{"formula": "ScIrAl2(001) slab", "sg": "Cmcm", "case": "7.0 Å thick film", "xc": "hybrid DFT (HSE06)", "calculated bandgap energy [eV]": 0.00}
{"formula": "TaSn2S4Se2", "sg": "P-3m1", "xc": "DFT-LDA", "N(E) within ~0.4 eV of E_F [states/eV per atom]": 0.259}